First-principles data

At the r2SCAN+rVV10 with independent particles and HSE06's gap level, Ba2CuSbF2 (space group R3m) shows an IPA optical dielectric constant of 6.85, a photovoltaic efficiency limit for an absorber thickness of 500 nm of 15.8 % and an α at λ = 589 nm of 2.71 per μm.

According to r2SCAN+rVV10 with independent particles and HSE06's gap, TeBr2Cl2 (space group I-42m) has an IPA optical dielectric constant of 4.86, an Abbe number Vd of 10.7, a polarization-dependent absorption edge shift of 0.00 eV and an α at λ = 589 nm of 0.00 per μm.

At the r2SCAN with independent particles and HSE06's gap level, Hg3SnF6 (space group C2/m) shows an IPA optical dielectric constant of 4.15, an Abbe number Vd of 6.4, a polarization-dependent absorption edge shift of 0.11 eV, a photovoltaic efficiency limit for an absorber thickness of 500 nm of 2.5 % and an α at λ = 589 nm of 0.00 per μm.

According to r2SCAN with independent particles and HSE06's gap, HgNbO3 (space group I4122) has an IPA optical dielectric constant of 5.60, an Abbe number Vd of 15.8, a polarization-dependent absorption edge shift of 0.15 eV and an α at λ = 589 nm of 0.00 per μm.

According to r2SCAN+rVV10 with independent particles and HSE06's gap, K3In5Se8 (space group P422) has an IPA optical dielectric constant of 6.46, a polarization-dependent absorption edge shift of 0.23 eV, a photovoltaic efficiency limit for an absorber thickness of 500 nm of 11.0 % and an α at λ = 589 nm of 0.00 per μm.

At the r2SCAN with independent particles and vdW-DF-cx's gap level, BaHgTeSe (space group Cmc2_1) shows an IPA optical dielectric constant of 9.93 and a polarization-dependent absorption edge shift of 0.44 eV.

At the PBE with independent particles and HSE06's gap level, Li2Sr2As2Te (space group R-3m) (gap: HSE06, wavelength: 589, thickness: 500) shows an IPA optical dielectric constant of 8.10.

At the r2SCAN with independent particles and HSE06's gap level, LiCa3NbN4 (space group C2/c) shows an IPA optical dielectric constant of 5.09, a polarization-dependent absorption edge shift of 0.53 eV, a photovoltaic efficiency limit for an absorber thickness of 500 nm of 5.9 % and an α at λ = 589 nm of 0.00 per μm.